DFT results

Au<sub>2</sub>Hg<sub>6</sub>O<sub>3</sub>S (Pmm2) | MACE-MPA-0 (machine-learned potential) (remark: doubtful: it includes the strain energy of another functional's geometry) | ΔH<sub>mix</sub> relative to AuHg<sub>3</sub>O<sub>2</sub> (Pmma) and AuHg<sub>3</sub>S<sub>2</sub> (Pmma) 2.979 meV/atom